Simulation summary

α-Bi$_2$Ti$_4$O$_{11}$ was studied in r2SCAN shifted to the HSE06 gap, where its index of refraction at 589 nm along a principal axis tilted 21° from a equals 2.36, its refractive index along the b axis at 589 nm equals 2.44 and its refractive index at 589 nm at 24° to the c axis equals 2.47.
UOBr$_3$ [#12] was studied in r2SCAN+rVV10 shifted to the HSE06 gap, where its refractive index approximately perpendicular to (001) at a wavelength of 589 nm equals 2.06, its refractive index along the b axis at 589 nm equals 2.18 and its index of refraction at 589 nm along a principal axis tilted 10° from a equals 2.37.
Within r2SCAN+rVV10 shifted to the HSE06 gap, K$_3$PrDy$_2$Te$_6$ [#12] is found to have a refractive index at 589 nm normal to the ab plane of 2.59, a refractive index along the b axis at 589 nm of 2.92 and a n (E ∥ a, λ = 589 nm) of 2.92.
Within r2SCAN shifted to the HSE06 gap, Ni2W(CN)8 [I4/mcm] is found to have a n$_o$(589 nm) of 1.83 and a refractive index n$_c$ at 589 nm of 1.85.
SrMn$_2$S$_4$ [#43] was studied in r2SCAN shifted to the HSE06 gap, where its n (E ∥ a, λ = 589 nm) equals 3.73, its refractive index along the b axis at 589 nm equals 2.32 and its refractive index n$_c$ at 589 nm equals 2.78.
RbPtIrO$_6$ [#149] was studied in r2SCAN shifted to the HSE06 gap, where its n$_o$(589 nm) equals 4.52 and its refractive index n$_c$ at 589 nm equals 2.38.
SrSnSeS [Pmm2] was studied in r2SCAN+rVV10 shifted to the HSE06 gap, where its n (E ∥ a, λ = 589 nm) equals 3.31, its refractive index along the b axis at 589 nm equals 4.47 and its refractive index n$_c$ at 589 nm equals 3.07.
monoclinic Rb2ThBr4Cl2 [C2/m] was studied in r2SCAN+rVV10 shifted to the HSE06 gap, where its n (λ = 589 nm, E nearly ⊥ bc) equals 1.77, its refractive index along the b axis at 589 nm equals 1.81 and its refractive index at 589 nm at 6° to the c axis equals 1.81.
Cd2GeP4 [Pnma] was studied in r2SCAN shifted to the HSE06 gap, where its n (E ∥ a, λ = 589 nm) equals 3.81, its refractive index along the b axis at 589 nm equals 3.28 and its refractive index n$_c$ at 589 nm equals 3.87.
Within r2SCAN shifted to the HSE06 gap, LaAlS$_3$ [#33] is found to have a n (E ∥ a, λ = 589 nm) of 2.49, a refractive index along the b axis at 589 nm of 2.44 and a refractive index n$_c$ at 589 nm of 2.45.
Within r2SCAN+rVV10 shifted to the HSE06 gap, C$_4$H$_{16}$Cl$_4$CuN$_2$O$_2$ [#15] is found to have a refractive index along the b axis at 589 nm of 1.63, a refractive index at 589 nm at 6° to the c axis of 1.67 and a n (λ = 589 nm, E nearly ⊥ bc) of 1.70.
La$_2$AlVO$_6$ [#14] was studied in r2SCAN+U shifted to the HSE06 gap, where its refractive index approximately perpendicular to (001) at a wavelength of 589 nm equals 2.07, its refractive index along the b axis at 589 nm equals 2.13 and its index of refraction at 589 nm along a principal axis tilted 7° from a equals 2.17.
K$_2$(N$_3$)I [#127] was studied in r2SCAN shifted to the HSE06 gap+SOC, where its n$_o$(589 nm) equals 1.89 and its refractive index n$_c$ at 589 nm equals 1.65.
Within r2SCAN+rVV10 shifted to the HSE06 gap, Tl$_3$NdSb$_2$Se$_6$ [#12] is found to have a refractive index at 589 nm at 52° to the c axis of 4.94, a refractive index along the b axis at 589 nm of 5.10 and an index of refraction at 589 nm along a principal axis tilted 34° from a of 5.19.
NaPuSnCl6 [P-31c] was studied in r2SCAN+rVV10 shifted to the HSE06 gap, where its n$_o$(589 nm) equals 1.86 and its refractive index n$_c$ at 589 nm equals 1.83.
Mg$_3$MnO$_2$(BO$_3$)$_2$ [#12] was studied in r2SCAN+U shifted to the HSE06 gap, where its index of refraction at 589 nm along a principal axis tilted 42° from a equals 2.03, its refractive index along the b axis at 589 nm equals 2.12 and its refractive index at 589 nm at 43° to the c axis equals 2.22.
K$_2$PbSnBr$_6$ [#146] was studied in r2SCAN+rVV10 shifted to the HSE06 gap, where its n$_o$(589 nm) equals 2.24 and its refractive index n$_c$ at 589 nm equals 2.21.
Within r2SCAN shifted to the HSE06 gap+SOC, KPaO2S [P4mm] is found to have a n$_o$(589 nm) of 2.06 and a refractive index n$_c$ at 589 nm of 2.39.
C$_2$H$_2$KN$_5$O$_2$ [#14] was studied in r2SCAN+rVV10 shifted to the HSE06 gap, where its n (λ = 589 nm, E nearly ⊥ bc) equals 1.62, its refractive index along the b axis at 589 nm equals 1.67 and its refractive index at 589 nm at 9° to the c axis equals 1.83.
BaSb2Xe5F22 [Fmmm] was studied in r2SCAN shifted to the HSE06 gap, where its n (E ∥ a, λ = 589 nm) equals 1.47, its refractive index along the b axis at 589 nm equals 1.69 and its refractive index n$_c$ at 589 nm equals 1.57.
Within r2SCAN+rVV10 shifted to the HSE06 gap, CuAl5Te8 [P-42m] is found to have a n$_o$(589 nm) of 3.06 and a refractive index n$_c$ at 589 nm of 3.19.
Ba4ZrTi3O12 [I4mm] was studied in r2SCAN shifted to the HSE06 gap, where its n$_o$(589 nm) equals 2.27 and its refractive index n$_c$ at 589 nm equals 2.23.
BaCaSn [#129] was studied in r2SCAN shifted to the HSE06 gap, where its n$_o$(589 nm) equals 3.62 and its refractive index n$_c$ at 589 nm equals 4.04.
Within r2SCAN shifted to the HSE06 gap, Ba$_7$Ir$_6$O$_{19}$ [#12] is found to have an index of refraction at 589 nm along a principal axis tilted 5° from a of 2.82, a refractive index along the b axis at 589 nm of 1.49 and a refractive index approximately perpendicular to (001) at a wavelength of 589 nm of 2.23.
Within r2SCAN shifted to the HSE06 gap, Mg$_2$InIrO$_6$ [#146] is found to have a n$_o$(589 nm) of 1.83 and a refractive index n$_c$ at 589 nm of 1.51.
Ca$_2$CrTaO$_6$ [#87] was studied in r2SCAN+U shifted to the HSE06 gap, where its n$_o$(589 nm) equals 2.11 and its refractive index n$_c$ at 589 nm equals 2.14.
KCuNpS$_3$ [#63] was studied in r2SCAN shifted to the HSE06 gap, where its n (E ∥ a, λ = 589 nm) equals 3.37, its refractive index along the b axis at 589 nm equals 2.35 and its refractive index n$_c$ at 589 nm equals 3.21.
C$_{15}$H$_9$N$_3$O$_2$ [#2] was studied in r2SCAN+rVV10 shifted to the HSE06 gap, where its index of refraction at 589 nm along a principal axis tilted 21° from a equals 1.57, its refractive index at 589 nm in a direction 33° from the b axis equals 2.17 and its refractive index at 589 nm at 38° to the c axis equals 2.44.
Within r2SCAN+U shifted to the HSE06 gap, Zn3Mn2O7 [Cmc21] is found to have a n (E ∥ a, λ = 589 nm) of 2.78, a refractive index along the b axis at 589 nm of 2.85 and a refractive index n$_c$ at 589 nm of 2.88.
CoMnAsO$_6$ [#15] was studied in r2SCAN+U shifted to the HSE06 gap, where its index of refraction at 589 nm along a principal axis tilted 18° from a equals 2.77, its refractive index along the b axis at 589 nm equals 2.79 and its refractive index at 589 nm at 18° to the c axis equals 3.79.
Within r2SCAN+rVV10 shifted to the HSE06 gap, C$_{11}$H$_{13}$Cl$_2$N$_3$OPt [#2] is found to have a refractive index at 589 nm in a direction 41° from the b axis of 1.61, an index of refraction at 589 nm along a principal axis tilted 42° from a of 1.99 and a refractive index at 589 nm at 38° to the c axis of 2.09.
Rb$_2$Cr$_2$O$_7$ [#2] was studied in r2SCAN shifted to the HSE06 gap, where its refractive index at 589 nm in a direction 54° from the b axis equals 1.86, its refractive index approximately perpendicular to (001) at a wavelength of 589 nm equals 1.93 and its index of refraction at 589 nm along a principal axis tilted 34° from a equals 1.99.